According to transition-state theory on r2SCAN+rVV10, the reaction RuO4 → RuO3* + O* at a full inhibitor layer of octylphosphonic acid (bound by OctPO3H2 → PC8H18O3* + ½ H2; 5.4 per nm²) on pristine Cu(111) (surface cell area 1.48 nm², p = 10 Pa) (remark: not checked against measurements; a higher saddle may lie on the way; the inhibitors move aside, over an unknown barrier; with estimated vibrations) has a log10 A (s⁻¹), reaction from the adsorbed state, 250 °C of 11.6 and a log10 of the first-order rate constant for reaction of the adsorbed species, in s⁻¹, at 250 °C of 0.1.
At the transition-state theory on r2SCAN+rVV10 level, the reaction O-[C3H9Si]* + ZrCp(NMe2)3 → O-Zr(C5H5)(NMe2)2* + [C3H9Si]NMe2 (ZrCp(NMe2)3 = (cyclopentadienyl)tris(dimethylamido)zirconium) at a full inhibitor layer of (dimethylamino)trimethylsilane (bound by SiMe3(NMe2) + H* → SiC3H9* + C2H7N; 2.5 per nm²) on amorphous HfO2 with 6.7 OH per nm² (1.19 nm² cell, gas at 10 Pa) (remark: not checked against measurements; a higher saddle may lie on the way; from a constrained structure, not a true saddle; one patch of a glass that a learned potential made; with estimated vibrations) shows a log10 A (s⁻¹), reaction from the adsorbed state, 250 °C of 9.7 and a log10 of the first-order rate constant for reaction of the adsorbed species, in s⁻¹, at 250 °C of -17.9.